Simulation summary

When the balanced reaction 5 TiCl$_{4}$ + 13 SiH$_{3}$N(CH$_{3}$)$_{2}$ → Ti$_{5}$Si$_{3}$ + 13 CH$_{3}$NCH$_{2}$ + 10 SiCl$_{2}$ + 26 H$_{2}$ (solid Ti$_{5}$Si$_{3}$, all other species gaseous) is calculated with optB88-vdW//rev-vdW-DF2 (remark: this method missed its lab check, putting depositions too far uphill), the electronic energy change of the reaction, ΔE is 35.65 eV, the thermodynamic driving force as ΔG of reaction at 200 °C, each gas at 1 bar is 12.84 eV, the thermodynamic driving force as ΔG of reaction at 300 °C, each gas at 1 bar is 8.81 eV and the thermodynamic driving force as ΔG of reaction at 400 °C, each gas at 1 bar is 4.75 eV.
We ran r2SCAN+rVV10//rev-vdW-DF2 on the reaction 2 Ni(iPr-dad)2(g) + 9/2 [AlH(CH3)2]2(g) → Ni2Al3(s) + 6 AlH2(CH3)(g) + 12 CH3CCH(g) + 8 HCN(g) + 41/2 H2(g) (iPr-dad: 1,4-diisopropyl-1,4-diazabutadiene) (remark: this method missed its lab check, putting depositions too far uphill) and found that its electronic energy change of the reaction, ΔE is 54.20 eV, its thermodynamic driving force as ΔG of reaction at 200 °C, each gas at 1 bar is 19.94 eV, its thermodynamic driving force as ΔG of reaction at 300 °C, each gas at 1 bar is 14.09 eV and its thermodynamic driving force as ΔG of reaction at 400 °C, each gas at 1 bar is 8.23 eV.
We ran optB88-vdW//rev-vdW-DF2 on the reaction Cu(P(CH3)3)Cp(g) + Al(CH3)3(g) → Cu(s) + Al(CH3)2Cp(g) + P(CH3)3(g) + 1/2 C2H4(g) + 1/2 H2(g) (remark: this method missed its lab check, putting depositions too far uphill) and found that its electronic energy change of the reaction, ΔE is -0.18 eV, its thermodynamic driving force as ΔG of reaction at 200 °C, each gas at 1 bar is -0.76 eV, its thermodynamic driving force as ΔG of reaction at 300 °C, each gas at 1 bar is -0.86 eV and its thermodynamic driving force as ΔG of reaction at 400 °C, each gas at 1 bar is -0.96 eV.
We ran rev-vdW-DF2 on the reaction 1/2 [ScCl3]2(g) + 5/6 Si3H8(g) → ScSi(s) + 3/2 SiCl2(g) + 10/3 H2(g) (remark: this method missed its lab check, putting depositions too far uphill) and found that its electronic energy change of the reaction, ΔE is 2.95 eV, its thermodynamic driving force as ΔG of reaction at 200 °C, each gas at 1 bar is 0.89 eV, its thermodynamic driving force as ΔG of reaction at 300 °C, each gas at 1 bar is 0.51 eV and its thermodynamic driving force as ΔG of reaction at 400 °C, each gas at 1 bar is 0.13 eV.